Computed values

compound & symmetry & case & theory & remark & result \\
\hline
β-Ga2O3 & C2/m & Pb on Ga's site, charge 0, spin 1/2, on the Ga site with 6 O at a mean 2.00 Å, about Cs symmetry, nucleus: O with 2 Ga at 1.83 to 1.93 Å and 1 Pb at 2.20 Å, 2.2 Å from the atom with the most spin, mean of 2 alike & HSE06 & this charge is never the stable one & PAW-sphere p spin population of the atom 0.121 electrons \\
alpha-Al2O3 & - & N–Y defect pair (N_O–Y_Al), charge 0, spin 1/2, about C1 symmetry, nucleus: Al with 5 O at 1.86 to 2.00 Å and 1 N at 1.88 Å, 1.88 Å from the atom with the most spin & HSE06 & the isotropic part lacks core polarization & smallest-magnitude principal value of the ²⁷Al hyperfine tensor -28.2 MHz; ²⁷Al principal hyperfine constant A_ii (middle in magnitude) -30.0 MHz; principal ²⁷Al hyperfine coupling of largest magnitude -30.5 MHz \\
AlHI* → AlH* + I* on Al/Cu-terminated θ-CuAl2(101) & - & - & rev-vdW-DF2 & this method missed its lab check & activation barrier relative to the adsorbed reactant 0.18 eV \\
amorphous ternary oxide containing gallium and zinc in a mole ratio of 1 to 1 & - & O atom (bonded to 1 Ga and 2 Zn; 2.90 Å from the defect) at an O vacancy holding one H (charge -1; as H on metal; the missing O was bonded to 2 Ga and 1 Zn; nearest metals Ga at 1.2 Å, Ga at 1.7 Å, Zn at 2.7 Å, Ga at 3.5 Å and Zn at 3.6 Å) & LAK on r²SCAN geometries & such values missed their lab check; a learned potential made the glass; metals trap two of the electrons & ¹⁷O NMR quadrupolar coupling parameter C_Q 4.44 MHz \\